Computed values

| Compound | Theory | Remark | Result |
|---|---|---|---|
| B1 magnesium oxide (100)/cubic germanium(100) | r²SCAN+rVV10 | - | work of interfacial separation 0.38 J m-2; shortest interatomic distance across the interface 3.11 angstrom; interfacial dipole energy -0.23 eV |
| Ga$_{0.1875}$In$_{0.8125}$P/Ga$_{0.6875}$In$_{0.3125}$As heterojunction (substrate: InP(001)) | HSE06 with spin–orbit coupling | - | conduction-band offset (second layer minus the first layer) -0.337 eV; valence-band offset (first layer minus the second layer) -0.442 eV; computed band gap of the first layer 1.368 eV; computed band gap of the second layer 0.589 eV |
| PdSb on amorphous ZrO2 | DFT (r2SCAN) | a learned potential made the glass | electrode work function (WF) after interface cleavage 4.574 eV; rigid work of separation 0.182 J m-2 |
| antifluorite dirhodium phosphide (111)/tetragonal bismuth oxyselenide (101) | r²SCAN+rVV10 | this method failed a lab check: work of separation | work of interfacial separation 1.01 J m-2 |